First-principles data

La-for-Hf substitution at the (010)-plane 180° ferroelectric domain wall in o-phase (Pca2_1) Hf0.5Zr0.5O2 (with the tetragonal pattern kept and the polar layers in register, cations ordered in planes that alternate along c, at -2% biaxial strain across the polar axis, charge -1, defect at (0, 0, 0) of the non-polar parent's cell, one defect per 53 Å² of wall) was studied in PBEsol on r²SCAN+rVV10 geometries (remark: not checked against measurements; uncorrected for its images' field, which can attract the wall), where its absolute energy difference between the two domains equals 0.005 eV. Gd in place of Zr at the 180° domain wall on (100) in polar orthorhombic (Pca21) ZrO2 (with the tetragonal pattern kept and the polar layers in register, charge -1, defect at (0, 0, 0) of the non-polar parent's cell, one defect per 51 Å² of wall) was studied in LDA on r²SCAN+rVV10 geometries (remark: not checked against measurements; uncorrected for its images' field, which can attract the wall), where its absolute energy difference between the two domains equals 0.004 eV. Within r²SCAN+rVV10, Sr in place of Hf paired with a vacancy of O at the 180° domain wall on (100) in polar orthorhombic (Pca21) Hf0.5Zr0.5O2 (with the tetragonal pattern reversed and the polar layers in register, cations ordered in planes that alternate along c, charge 0, defect at (0, 0, 0) and (0.25, -0.25, 0.25) of the non-polar parent's cell, 3-fold O site, one defect per 51 Å² of wall) (remark: not checked against measurements) is found to have an absolute energy difference between the two domains of 0.008 eV. a vacancy of O at the head-to-tail 90° domain wall on (011) in polar orthorhombic (Pca21) Hf0.5Zr0.5O2 (a twin that exchanges b and c, by the operation (a,c,b), cations ordered in planes that alternate along a, charge 0, defect at (0.25, 0.75, 0.75) of the non-polar parent's cell, 3-fold O site, one defect per 75 Å² of wall) was studied in r²SCAN+rVV10 (remark: not checked against measurements), where its absolute energy difference between the two domains equals 0.001 eV.